Computed values

1. WRu3Ga2 in No. 139: DFT (r2SCAN) mass density 12.44 g/cm3, formation energy with respect to competing phases -25 meV per atom, cohesive energy 5.74 eV per atom, D(E_F) 0.166 per eV per atom
2. Sr4As2O in No. 139: DFT (r2SCAN) mass density 4.46 g/cm3, formation energy with respect to competing phases -51 meV per atom, cohesive energy 4.10 eV per atom
3. Li2OsTaO6 in No. 7: DFT (r2SCAN) mass density 7.86 g/cm3, formation energy with respect to competing phases 15 meV per atom, cohesive energy 5.84 eV per atom
4. In4GaP5 in P21: DFT (r2SCAN) mass density 4.63 g/cm3, formation energy with respect to competing phases 12 meV per atom, cohesive energy 3.33 eV per atom
5. CaAg3Al2 in No. 191: DFT (r2SCAN) mass density 5.87 g/cm3, cohesive energy 3.22 eV per atom, D(E_F) 0.35 per eV per atom
6. Y3RhTe4 in No. 160: r2SCAN+rVV10 mass density 5.93 g/cm3, formation energy with respect to competing phases 75 meV per atom, cohesive energy 5.05 eV per atom
7. LiFeO2 in I-42d: DFT (r2SCAN) mass density 3.63 g/cm3, cohesive energy 4.91 eV per atom; vs lab value: LiFeO2 (cubic, Fm-3m): density 4.368 g/cm³ (single crystal)
8. ZrVH4 in No. 123: DFT (r2SCAN) mass density 5.12 g/cm3, formation energy with respect to competing phases 19 meV per atom, cohesive energy 3.72 eV per atom, D(E_F) 0.20 per eV per atom